formula	system	functional	remark	result
near-interface Si dangling bond with three Si back-bonds at SiO2/Si(001) in model 3	0.8 Å into the Si from interface 2, total charge 0, reaction: Si• + HF → Si-F + H	RPBE	one path at one site in one model; the released atom ends up bonded, not free; the products have a lower arrangement; not checked against measurements	barrier height for the reverse reaction 1.17 eV; energy change of the reaction (products minus reactants) -0.25 eV
Si(110) surface with each topmost Si atom bonded to one H atom	etch step (*Si)Si(OH)3 + H2O(g) → *SiH + Si(OH)4(g) (H2O breaking the last Si-Si back bond; once the site has reacted with 2 H2O), supercell cross-section 1.25 nm²	RPBE//r2SCAN+rVV10	r2SCAN+rVV10 missed its lab check on barriers; may include the relief of strain in an etched pit	transition-state energy relative to the adsorbed products 4.21 eV